Calculated properties

| crystal | space group | system | functional | calculated widest gap near the Fermi level [eV] | calculated gap between filled and empty levels [eV] |
|---|---|---|---|---|---|
| PtSi3P2 | P1 | substitutional antimony on the silicon site (Sb_{Si}) (site 3 of 6), 1 of 24 replaced | DFT-HSE06 | 0.911 | 0.000 |